Calculated properties

Formula	Space group	Case	measured	Method	Remark	Result
α-B₂O₃	No. 152	-	a = 4.33, c = 8.32 Å (hexagonal), density 2.56 g/cm³ (B2O3-I (hexagonal))	r2SCAN	-	lattice constant a 4.346 Å; lattice constant c 8.355 Å; density 2.537 g/cm³; mean distance to the nearest neighbour 1.368 Å
Li3N	P6/mmm	+2.4% biaxial strain in the (0001) plane, other dimensions held	-	TASK	-	calculated smallest direct gap 2.026 eV
NbSTe	No. 216	lattice fixed to that of PtSTe	-	SevenNet-0 (machine-learned potential)	-	shear modulus (Hill average) 8.55 GPa; Young's modulus (Hill average) 23.92 GPa; elastic constant C11 50.91 GPa; elastic constant C12 34.05 GPa; elastic constant C44 8.62 GPa; Poisson's ratio (Hill average) 0.400
CoRhCl₆	No. 148	under an applied pressure of 3 GPa	-	revTPSS	-	net magnetic moment 0.44 μB per atom
Mg₂Ni₂Al	No. 71	-	-	revTPSS	-	density of states within about 0.2 eV of the Fermi level 0.441 states/eV per atom
Ba₂CuBr₆	No. 139	-	-	SevenNet-0 (machine-learned potential)	without LO-TO splitting	highest zone-center phonon frequency 244 cm⁻¹
SrMgAg₂In₂	No. 164	(0001)-plane biaxial strain: -0.5%	-	TM	-	density of states within about 0.2 eV of the Fermi level 0.426 states/eV per atom; mean in-plane stress, positive in tension -0.732 GPa
ZnPbSSe	R3m	-	-	PET-OMAD-S (machine-learned potential)	doubtful: the cell is unstable against strain in DFT	bulk modulus 66 GPa
Cr₅Ge₃C	No. 193	uniaxial ε_[0001] = -3.6%, ε⊥ = 0	-	r2SCAN	-	density of states within about 0.4 eV of the Fermi level 0.694 states/eV per atom; spin polarisation near the Fermi level 17.18 %; largest spin moment on one atom 1.951 μB
MnCo4Ni4	I4/mmm	-	-	MEAM (force field)	-	elastic constant C44 94.77 GPa; Poisson's ratio (Hill average) 0.322; longitudinal speed of sound in a polycrystal 5.875 km/s; transverse speed of sound in a polycrystal 3.014 km/s; elastic Debye temperature 449.9 K
S	No. 14	under an applied pressure of 4 GPa	-	r2SCAN+D3(BJ)	doubtful	mean electron effective mass 1.11 electron masses
fluorite-type AuIn₂	-	+0.75% uniaxial strain parallel to [111]	unstrained AuIn2 (Fm-3m): band gap 0 eV (a metal, no gap)	HSE06	-	calculated band gap 0.00 eV
MnCuCo4Sn2	P4/mmm	+1.5% biaxial strain in the (001) plane	-	HISS	doubtful: it relaxed to a cell whose proportions differ from the given one's by over 8%	volume 15.2 Å³ per atom
WSn₂S₆	No. 148	-	-	PET-OMat-S (machine-learned potential)	doubtful: it includes the strain energy of another functional's geometry	formation energy -0.40 eV per atom
BaAl₂PbO₆	No. 148	-	-	HSE06	-	formation energy -2.40 eV per atom
L12 TiCo₃	-	-	-	v2-sregTM	-	density of states within about 0.2 eV of the Fermi level 0.936 states/eV per atom; mean Fermi velocity 2.705 10⁵ m/s; spin polarisation near the Fermi level -84.67 %; largest spin moment on one atom 1.134 μB
HfSSe	No. 3	-	-	LDA	-	volume 27.2 Å³ per atom
MnNi₃Co	No. 107	-	-	MEAM (force field)	without LO-TO splitting	highest zone-center phonon frequency 298 cm⁻¹
NbMoAl6	P4/mmm	-1.5% uniaxial strain along [001]	-	r2SCAN+SOC	-	density of states within about 0.2 eV of the Fermi level 0.437 states/eV per atom; energy relative to the unstrained cell 2.637 meV/atom; uniaxial stress, positive in tension -3.690 GPa
Cd₅SeTe₄	No. 82	[110]–[001] shear strain: +2.25%	-	PBEsol	-	hole mass (harmonic mean over directions) 0.150 m_e; energy relative to the unstrained cell 1.060 meV/atom; shear stress 0.454 GPa
Nb₂CrFe₃	No. 194	+1.2% uniaxial strain parallel to [0001]	-	HISS	-	density of states within about 0.4 eV of the Fermi level 0.436 states/eV per atom; spin polarisation near the Fermi level 48.52 %; largest spin moment on one atom 3.024 μB
WSn₂PtS₈	No. 10	-	-	TPSS	doubtful: it includes the strain energy of another functional's geometry	formation energy -0.32 eV per atom
Pt₃CoO₄	No. 9	-	-	PBE+U	-	largest spin moment on one atom 2.660 μB
Ga₃PAs₂	No. 119	-	-	PBEsol+D3	-	volume 21.9 Å³ per atom
ScPd₂Cd	No. 225	-	-	HSE06	-	density of states within about 0.2 eV of the Fermi level 0.424 states/eV per atom; mean Fermi velocity 8.448 10⁵ m/s
C₃H₅N₉	No. 2	+2% equibiaxial strain in (001), other strain components zero	-	r2SCAN	-	mean electron effective mass 2.56 electron masses
TaMnRu₆	No. 123	-	-	PBEsol	-	volume 13.6 Å³ per atom
CrWB4	P6/mmm	-	-	r2SCAN	-	net magnetic moment 0.40 μB per atom
Ag₄CuAl₃	No. 10	-	-	r2SCAN	doubtful	shear modulus (Hill average) 36.56 GPa; Poisson's ratio (Hill average) 0.351; longitudinal speed of sound in a polycrystal 4.580 km/s; transverse speed of sound in a polycrystal 2.194 km/s; elastic Debye temperature 293.1 K
CaAgSb	Pnma	-	-	HSE06	-	onset of strong absorption (10 per μm) 1.857 eV; reflectance at 589 nm 40.46 %; refractive index at 589 nm 4.348; extinction coefficient at 589 nm 0.779; refractive index at 193 nm 1.168; extinction coefficient at 193 nm 1.754
SnSiO₄	No. 9	-	-	r2SCAN	doubtful	hole mass (harmonic mean over directions) 3.782 m_e
IrCo₅Al₂	No. 38	-	-	HSE12	-	calculated band gap 0.00 eV